When C on Si's site near the interface of nitrided SiO2 on the polar faces of 4H-SiC (interface 2: nitrided SiO2/4H-SiC(000-1), C face, depth into amorphous SiO2: 1.9 Å, site coordination: 4 O) is calculated with TASK (remark: one site in one model; includes a wider rearrangement of the stack; its rebonding leaves an atom further out short of a bond; involves a charge that breaks a bond of the interface's own; not converged with the cell's size; the same calculation in HSE06 missed its lab check), the trap energy ET − EV for the 0/-1 transition, with EV of 4H-SiC is 1.08 eV and the trap energy ET − EV for the -1/-2 transition, with EV of 4H-SiC is 1.84 eV.